## InAlN2 in P-4m2
GGA-PBEsol results
highest zone-centre vibration of the computed cell: 646.8 cm⁻¹
energy of mixing from AlN and InN in the F-43m structure: 52.69 meV/atom

## Hg2I4BrCl in P1
HSE06+D3 results
highest zone-centre vibration of the computed cell: 321.3 cm⁻¹
energy of mixing from HgI2Cl and HgI2Br in the P1 structure: 0.810 meV/atom

## SiTe2 (silicon ditelluride) in C2/c
LDA results
highest zone-centre vibration of the computed cell: 406.4 cm⁻¹

## NbScCaBaO6 in F-43m
GGA-PBEsol results
highest zone-centre vibration of the computed cell: 836.6 cm⁻¹

## NbCo2Ga in I4/mmm
MACE-MPA-0 (machine-learned potential) results
highest zone-centre vibration of the computed cell: 242.8 cm⁻¹

## V2Cu4RbCsS8 in Pm
HSE results
highest zone-centre vibration of the computed cell: 495.7 cm⁻¹
energy of mixing from RbCu2VS4 and CsCu2VS4 in the Ama2 structure: 0.822 meV/atom

## Cu4TaTi in Immm
PET-OMat-S (machine-learned potential) results
highest zone-centre vibration of the computed cell: 294.6 cm⁻¹

## IrNaSeS in Cm
HISS+SOC results
highest zone-centre vibration of the computed cell: 323.6 cm⁻¹
energy of mixing from NaIrS2 and NaIrSe2 in the R-3m structure: 10.96 meV/atom

## MnFeAl in Fmm2
PET-OMat-S (machine-learned potential) results
highest zone-centre vibration of the computed cell: 363.1 cm⁻¹

## KSeBiS in Cm
r²SCAN results
highest zone-centre vibration of the computed cell: 345.2 cm⁻¹

## MgB2Se2S2 in Cm
r²SCAN results
highest zone-centre vibration of the computed cell: 757.8 cm⁻¹
energy of mixing from MgB2S4 and MgB2Se4 in the I4/m structure: 6.888 meV/atom

## AgBC4PN3 in R3m
PET-OMAD-S (machine-learned potential) results
highest zone-centre vibration of the computed cell: 2264 cm⁻¹

## GaTeH in P1
HSE06+D3(BJ) results
highest zone-centre vibration of the computed cell: 4272 cm⁻¹

## AuRb2Cs2I3 in Cmmm
WC results
highest zone-centre vibration of the computed cell: 91.92 cm⁻¹

## CaCd3F8 in Pm-3m
GGA-PBEsol results
highest zone-centre vibration of the computed cell: 393.9 cm⁻¹
energy of mixing from CaF2 and CdF2 in the Fm-3m structure: 1.606 meV/atom

## KHO in P21
r²SCAN results
highest zone-centre vibration of the computed cell: 3581 cm⁻¹

## BiPb4Au4Sb3 in P-43m
HSE results
highest zone-centre vibration of the computed cell: 110.2 cm⁻¹
energy of mixing from AuPbSb and AuPbBi in the F-43m structure: -0.234 meV/atom

## Cs2NaLuF6 in Fm-3m
SevenNet-0+D3(BJ) (machine-learned potential) results
highest zone-centre vibration of the computed cell: 475.9 cm⁻¹

## rock-salt CrN in Fm-3m
MACE-MPA-0 (machine-learned potential) results
highest zone-centre vibration of the computed cell: 369.1 cm⁻¹

## SnOsNbLi in F-43m
HSE results
highest zone-centre vibration of the computed cell: 423.9 cm⁻¹

## SnInAg2Sb2 in Cm
PET-OMAD-S (machine-learned potential) results
highest zone-centre vibration of the computed cell: 161.2 cm⁻¹
energy of mixing from AgInSb and AgSnSb in the Ima2 structure: 0.144 meV/atom

## Sn2Pb2Te3Se in Cm
r²SCAN results
highest zone-centre vibration of the computed cell: 123.2 cm⁻¹

## SrPb2SiCl2 in C2/m
PET-MAD-S 1.6 (machine-learned potential) results
highest zone-centre vibration of the computed cell: 330.1 cm⁻¹

## In3Cd3P3SeS2 in Cm
HSE results
highest zone-centre vibration of the computed cell: 349.6 cm⁻¹
energy of mixing from CdInPS and CdInPSe in the R3m structure: 0.080 meV/atom